AgAuF4 in I4/mcm, #140
functional: PBEsol+D3(BJ)
formation energy from the elements: -1.05 eV atom⁻¹

LaPd2Ge2 in I4/mmm, #139
functional: DFT (PBE)
formation energy from the elements: -0.85 eV atom⁻¹

Bi4AsTe4I in C2/m, #12, (010)-oriented surface, 8.7 Å slab
functional: DFT (PBE)
surface energy σ: 0.27 J m⁻²

Rh2Ni3Al10 in P4/mmm, #123, neutral Ni_Rh center, 30-site supercell
functional: DFT (PBE)
density of states N(E) averaged over approximately EF ± 0.4 eV: 0.439 states/eV per atom

Fe3PtPd2 in P4/mmm, #123, (110)-oriented surface, 5.8 Å slab
functional: PET-OMat-S (machine-learned potential)
surface energy σ: 1.95 J m⁻²

alpha-TeO2, (001)-oriented surface, 5.6 Å slab
functional: DFT (PBEsol)
calculated band gap: 1.05 eV
experimental value: bulk TeO2 (α, P41212): optical gap 3.75 eV

B2 CoFe in Pm-3m
functional: r2SCAN meta-GGA
remark: doubtful: the average over energy may be far from the value at the Fermi level itself, and can even change the other way
density of states N(E) averaged over approximately EF ± 0.4 eV: 0.366 states/eV per atom
DOS spin polarization near EF: -28.00 %

zeta-Nb4C3, (11-20)-oriented surface, 4.7 Å slab
functional: DFT (PBEsol)
density of states N(E) averaged over approximately EF ± 0.2 eV: 0.803 states/eV per atom